First-principles data

[VO(C2H5NO2)(OH)2(H2O)2]⁺(aq) + C2H5NO2(aq) ⇌ [VO2(C2H5NO2)2(H2O)]⁺(aq) + 2 H2O, ligand, in any protonation state: glycinate by ωB97M-V/SMD//B3LYP-D4 with 12 explicit outer waters (remark: not checked against measurements, and ωB97M-V/SMD's mean absolute error on binding constants is 2.5 log units) → log10 of the equilibrium constant at 25 °C 2.4, standard Gibbs energy of reaction at 25 °C -13.8 kJ/mol
the aqueous equilibrium [WO4]²⁻ + C3H6O3 ⇌ [WO3(C3H4O3)]²⁻ + H2O, ligand, in any protonation state: L-lactate by ωB97M-V/SMD//B3LYP-D4 with 12 explicit outer waters (remark: not checked against measurements, and ωB97M-V/SMD's mean absolute error on binding constants is 2.5 log units) → log10 of the equilibrium constant at 25 °C 5.2, standard Gibbs energy of reaction at 25 °C -29.7 kJ/mol
formation of [TaO(C2H4NO2)2(OH)2]⁻ and H2O from [TaO(C2H4NO2)(OH)3]⁻ and C2H5NO2 in aqueous media, ligand, in any protonation state: glycinate by r2SCAN-D4/SMD//B3LYP-D4 with 12 explicit outer waters (remark: not checked against measurements, and ωB97M-V/SMD's mean absolute error on binding constants is 2.5 log units) → log10 of the equilibrium constant at 25 °C -0.3
aqueous equilibrium [As(C2H4NO2)(OH)5]⁻ + C2H5NO2 ⇌ [AsO(C2H4NO2)2(OH)2]⁻ + 2 H2O, ligand, in any protonation state: glycinate by ωB97M-V/C-PCM//B3LYP-D4 with no outer waters (remark: not checked against measurements, and ωB97M-V/SMD's mean absolute error on binding constants is 9.3 log units) → log10 of the equilibrium constant at 25 °C -1.8
binding of C2H4O3 to [WO4]²⁻ in water to give [WO2(C2H2O3)(OH)2]²⁻, ligand, in any protonation state: glycolate by r2SCAN-D4/SMD//B3LYP-D4 with no outer waters (remark: not checked against measurements, and ωB97M-V/SMD's mean absolute error on binding constants is 9.3 log units) → log10 of the equilibrium constant at 25 °C 5.6
the aqueous equilibrium [VO(H3SiO4)(OH)(H2O)3]⁺ + H4SiO4 ⇌ [VO(H3SiO4)2(H2O)3]⁺ + H2O, ligand, in any protonation state: silicate by PBE0-D3(BJ)/SMD//B3LYP-D4 with 12 explicit outer waters (remark: not checked against measurements, and ωB97M-V/SMD's mean absolute error on binding constants is 2.5 log units) → log10 of the equilibrium constant at 25 °C 0.1
aqueous-phase reaction [Zr(OH)2(H2O)6]²⁺ + C7H6O3 → [Zr(C7H4O3)(H2O)6]²⁺ + 2 H2O, ligand, in any protonation state: salicylate by PBE0-D3(BJ)/SMD//B3LYP-D4 with no outer waters (remark: not checked against measurements, and ωB97M-V/SMD's mean absolute error on binding constants is 9.3 log units) → log10 of the equilibrium constant at 25 °C 4.7
the aqueous equilibrium [Hf(OH)4(H2O)2] + C5H9NO4 ⇌ [Hf(C5H7NO4)(OH)2(H2O)2] + 2 H2O, ligand, in any protonation state: L-glutamate by r2SCAN-D4/SMD//B3LYP-D4 with no outer waters (remark: not checked against measurements, and ωB97M-V/SMD's mean absolute error on binding constants is 9.3 log units) → log10 of the equilibrium constant at 25 °C 7.7
aqueous-phase reaction [Zr(OH)2(H2O)6]²⁺ + C3H4O4 → [Zr(C3H3O4)(OH)(H2O)4]²⁺ + 3 H2O, ligand, in any protonation state: malonate by ωB97M-V/SMD//B3LYP-D4 with 12 explicit outer waters plus a DLPNO-CCSD(T) correction found without them (remark: not checked against measurements, and ωB97M-V/SMD's mean absolute error on binding constants is 2.5 log units) → log10 of the equilibrium constant at 25 °C 3.7
substitution step from [NbO(C6H5O2)(OH)2(H2O)] + C6H6O2 to [Nb(C6H4O2)(C6H5O2)(OH)2(H2O)] + H2O in water, ligand, in any protonation state: catecholate by ωB97M-V/SMD//B3LYP-D4 with 12 explicit outer waters (remark: not checked against measurements, and ωB97M-V/SMD's mean absolute error on binding constants is 2.5 log units) → log10 of the equilibrium constant at 25 °C 1.1, standard Gibbs energy of reaction at 25 °C -6.0 kJ/mol
substitution step from [Pt(OH)4(H2O)2] + C5H8O2 to [Pt(C5H7O2)(OH)3(H2O)2] + H2O in water, ligand, in any protonation state: acetylacetonate by ωB97M-V/C-PCM//B3LYP-D4 with no outer waters (remark: not checked against measurements, and ωB97M-V/SMD's mean absolute error on binding constants is 9.3 log units) → log10 of the equilibrium constant at 25 °C 8.3
the aqueous equilibrium [Ge(H2SiO4)(OH)4]²⁻ + H4SiO4 ⇌ [Ge(H3SiO4)2(OH)4]²⁻, ligand, in any protonation state: silicate by LC-ωPBE-D3(BJ)/SMD//B3LYP-D4 with no outer waters (remark: not checked against measurements, and ωB97M-V/SMD's mean absolute error on binding constants is 9.3 log units) → log10 of the equilibrium constant at 25 °C 4.0
the aqueous equilibrium [Zr(OH)4(H2O)2] + C7H6O2 ⇌ [Zr(C7H5O2)(OH)3(H2O)2] + H2O, ligand, in any protonation state: benzoate by PBE0-D3(BJ)/SMD//B3LYP-D4 with no outer waters (remark: not checked against measurements, and ωB97M-V/SMD's mean absolute error on binding constants is 9.3 log units) → log10 of the equilibrium constant at 25 °C 6.4
aqueous equilibrium [TeO(OH)5]⁻ + C4H6O6 ⇌ [Te(C4H3O6)(OH)4]⁻ + 2 H2O, ligand, in any protonation state: L-tartrate by DLPNO-CCSD(T)/CBS//B3LYP-D4 plus ωB97M-V/SMD solvation with no outer waters (remark: not checked against measurements, and ωB97M-V/SMD's mean absolute error on binding constants is 9.3 log units) → log10 of the equilibrium constant at 25 °C 9.3
aqueous equilibrium [WO2(C6H4O2)(OH)(H2O)]⁻ + C6H6O2 ⇌ [WO(C6H4O2)2(OH)]⁻ + 2 H2O, ligand, in any protonation state: catecholate by r2SCAN-D4/SMD//B3LYP-D4 with 12 explicit outer waters (remark: not checked against measurements, and ωB97M-V/SMD's mean absolute error on binding constants is 2.5 log units) → log10 of the equilibrium constant at 25 °C -0.1
[Ti(H3SiO4)(OH)5]²⁻(aq) + H4SiO4(aq) ⇌ [TiO(H3SiO4)2(OH)2]²⁻(aq) + 2 H2O, ligand, in any protonation state: silicate by PBE0-D3(BJ)/SMD//B3LYP-D4 with no outer waters (remark: not checked against measurements, and ωB97M-V/SMD's mean absolute error on binding constants is 9.3 log units) → log10 of the equilibrium constant at 25 °C 9.5